According to r2SCAN+rVV10, the reaction O-SiH2(SiH3)* + NH3 → O-SiH2(NH2)* + SiH4 (co-reactant's ligand exchange; following O-H* + Si3H8 → O-SiH2(SiH3)* + SiH4; the grafted Si is bonded to one O of the surface) on α-cristobalite SiO₂(101) with a single-silanol density of 4.9 nm⁻² (in-plane supercell area of 1.63 nm²) (remark: charges from the smooth valence density) has a Bader atomic charge on the reacting N centre at the saddle point of -1.55 e and a Bader atomic charge on the reacting H centre at the saddle point of 0.53 e.

At the r2SCAN+rVV10 level, the reaction CH4(g) → CH3* + H* (dissociative adsorption; CH3 goes to the In adatom and H to the N rest atom) at an adatom and the nearest rest atom (bare In and bare N) on InN(0001̄)-(2×2)-In_ad, clean surface (A = 1.30 nm² per surface cell) shows a Bader net atomic charge on the reacting N atom, transition state of -1.29 e, a Bader net atomic charge on the reacting In atom, transition state of 0.97 e, a Bader net atomic charge on the reacting C atom, transition state of -0.14 e and a Bader net atomic charge on the reacting H atom, transition state of 0.26 e.